Calculated properties

Compound, System, Method, Remark, Result
reaction Ru(tmm)(CO)3* → Ru(CH2C(CH)CH2)(CO)3* + H* on Ru(0001) precovered with 10.1 H per nm², "1.59 nm² cell, tmm: trimethylenemethane", optB88-vdW//rev-vdW-DF2, the same calculation in rev-vdW-DF2 missed its lab check on clean surfaces' barriers; the search may have missed a lower arrangement of the layer, "apparent activation energy relative to the gas-phase reactant -2.29 eV; transition-state destabilization relative to the clean surface, both energies referenced to the gas (positive = less stable) 0.44 eV"
bond-breaking step CH3OH* → CH2OH* + hydrogen adatom on molybdenum (110) with a preadsorbed CH2CHCH2 density of 2.7 nm⁻², 1.12 nm² surface supercell, r2SCAN+rVV10//rev-vdW-DF2, the same calculation in rev-vdW-DF2 missed its lab check on clean surfaces' barriers; any barrier to entering the layer is left out, apparent activation energy relative to the gas-phase reactant 0.12 eV